Within DFT (PBEsol), SnTe$_2$ (Pa-3) (under biaxial strain of +3% in the (111) plane) is found to have a strain energy of 1.819 meV/atom and a direction-averaged in-plane stress σ$_{ip}$ (positive for tension) of 0.354 GPa. Within DFT (PBEsol), Ag$_2$Ca$_2$CuNi$_7$ (Pm) is found to have a DOS within ~0.4 eV of E$_F$ of 1.039 states/eV per atom. BCl$_5$GeH$_3$PSi (P2$_1$/m) (external pressure of 1 GPa) was studied in DFT-LDA (remark: doubtful), where its hole effective mass (harmonic mean over directions) equals 1.652 m_0. Br$_4$Cd$_2$I$_4$PbSn (P-1) (under biaxial strain of +0.75% in the (100) plane) was studied in r2SCAN+rVV10, where its longest Sn bond length in the first coordination shell equals 3.190 Å and its ε$_{zz}$ (z normal to the (100) plane) equals -0.370 %.